First-principles data

optB88-vdW predicts that Mg on the Ca site (Mg_Ca) in calcium rhodium germanide (CaRhGe3) (I4mm, no. 107) (1 out of 5) (remark: doubtful: it includes the strain energy of another functional's geometry) has a substitution energy of 2.25 eV.
SevenNet-l3i5 (machine-learned potential) predicts that Ru substituting for Si in epsilon-FeSi (P213) (1 in 16) has a substitution energy of 2.16 eV.
vdW-DF2 gives Ba on the La site (Ba_La) in lanthanum iridium cobalt silicide (La2Ir3CoSi4) (P-4m2, no. 115) (1 out of 6) (remark: doubtful: it includes the strain energy of another functional's geometry) a substitution energy of 1.11 eV.
MS0 predicts that Zr substituting for Pt in half-Heusler TiPtGe (F-43m) (1 in 8) (remark: doubtful: it includes the strain energy of another functional's geometry) has a substitution energy of 6.11 eV.
DFT-r2SCAN gives Ag on the Hg site (Ag_Hg) in Cu2HgSnS2Te2 (Fmm2, no. 42) (1 out of 4) a substitution energy of 0.01 eV.
DFT (LDA) predicts that As substituting for Ge (next to 5 Ge, 2 Mo and 3 Ti) in TiMo2Ge6 (C222) (1 in 24) (remark: doubtful: it includes the strain energy of another functional's geometry) has a substitution energy of 0.07 eV.
r2SCAN+rVV10 gives Ge on the S site (Ge_S) (site 1 of 8) in AsS2 (P2_1, no. 4) (1 out of 16) a substitution energy of 1.93 eV.
BEEF-vdW gives Al on the Ga site (Al_Ga) (site 3 of 3) in intermetallic Ca2Cu3ZnGa4 (P-4m2, no. 115) (1 out of 16) (remark: doubtful: it includes the strain energy of another functional's geometry) a substitution energy of 0.24 eV.
SevenNet-0 (machine-learned potential) gives S on the As site (S_As) (site 1 of 6) in ordered In0.625Ga0.375As (Pmm2, no. 25) (1 out of 16) a substitution energy of -0.36 eV.
optB88-vdW predicts that Y on the Sc site (Y_Sc) in LuScO3 (lutetium scandium oxide) (P6_3/mmc, no. 194) (1 out of 6) (remark: doubtful: it includes the strain energy of another functional's geometry) has a substitution energy of 0.41 eV.
DFT-HSE06 predicts that Te on the Se site (Te_Se) in TiSe (titanium(II) selenide) (P-6m2, no. 187) (1 out of 18) (remark: doubtful: it includes the strain energy of another functional's geometry) has a substitution energy of 1.50 eV.
DFT-r2SCAN gives Hg on the Sb site (Hg_Sb) in CuSbSnS4 (Imma, no. 74) (1 out of 4) a substitution energy of 0.18 eV.